DFT results

The reaction O-Fe(C5H5)* + O3 → O-Fe(C5H5O3)* (oxidant's insertion; following O-H* + FeCp2 → O-Fe(C5H5)* + CpH; the grafted Fe is bonded to one O and one OH of the surface) on α-cristobalite SiO2(101) with 4.9 single silanols per nm² (1.63 nm² cell) was studied in r2SCAN+rVV10, where its length of the shorter of the two newly formed C–O bonds in the product equals 1.44 Å and its bond length d_C–O in the reaction product (longer of two new bonds) equals 1.45 Å.
Within r2SCAN+rVV10, the reaction O-AlMe(OiPr)* + O3 → O-AlMe(OCMe2-OOOH)* (oxidant's insertion; following O-H* + AlMe2(OiPr) → O-AlMe(OiPr)* + CH4; the grafted Al is bonded to one O and one OH of the surface) on OH-terminated α-Al2O3(0001) with a bridging-OH coverage of 15.3 per nm² (slab model with a 1.37 nm² lateral cell) is found to have a d_C-O (new bond, final state) of 1.51 Å and a d_H-O (new bond, final state) of 0.97 Å.